DFT results

With transition-state theory on r2SCAN+rVV10, we obtain for the etch step (*N)2(*NH)HfF + HF(g) → (*N)2HfF2···*NH2 (HF adding across the Hf-N back bond (to *NH); Hf in place of the reacting Si atom; the site also has a dative bond to *NH) on β-Si3N4(0001) with 6.0 × 10¹⁴ NH2/cm² and 6.0 × 10¹⁴ NH/cm² (1.50 nm² slab model) (remark: this method missed its lab check on barriers) a log10 of the rate of crossing the barrier in s⁻¹ (from the gas at 1 Torr, per free site, 250 °C) of 4.0, a log10 of the rate of crossing the barrier in s⁻¹ (from the gas at 1 Torr, per free site, 600 °C) of 3.7, a log10 of the rate constant of crossing the barrier in s⁻¹ (from the adsorbed state, 25 °C) of 1.4, a log10 of the rate constant of crossing the barrier in s⁻¹ (from the adsorbed state, 250 °C) of 6.5 and a log10 of the rate constant of crossing the barrier in s⁻¹ (from the adsorbed state, 600 °C) of 9.3.
With HSE06 on r2SCAN geometries, we obtain for an O atom (bonded to 3 Ga; 3.01 Å from the defect) at an O vacancy holding one H (charge +1; as H on metal; the missing O was bonded to 3 Ga; nearest metals Ga at 1.8 Å, Ga at 2.3 Å, Ga at 3.1 Å, Zn at 3.1 Å and Ga at 3.5 Å) in amorphous Ga-Zn-O with Ga:Zn = 5:1 (remark: such values missed their lab check; a learned potential made the glass) a quadrupole coupling C_Q of ¹⁷O of 5.50 MHz.
With r2SCAN-D4/SMD//B3LYP-D4, we obtain for Si–Si bond cleavage in the SiGe cluster model Si(OH)3-Si(GeH3)3 by HF2⁻ in aqueous solution (1 M etchant, 3 more waters treated explicitly, associative channel) (remark: this method missed its lab check) a Gibbs energy barrier at 25 °C (largest rise from the reactants or any minimum reached first) of 47.1 kJ/mol and a log10 of the Eyring rate per bond in s⁻¹ (25 °C, 1 mol/L of etchant) of 4.5.
With r2SCAN+rVV10, we obtain for the reaction SiHCl2* → SiCl2* + H* (decomposition of an adsorbed fragment; the group's H moves to a surface Ge atom that is two bonds from its site) at the two atoms of one dimer (Ge-SiHCl2 and Ge-H) on otherwise clean silicon (001)-(2×1) surface whose top atomic layer is germanium (lateral cell area of 2.36 nm²) (remark: a bare dimer is flat rather than buckled in some state; its electronic state is in doubt; the reference surface relaxed to a lower form) a zero-point correction to the activation barrier of -0.10 eV.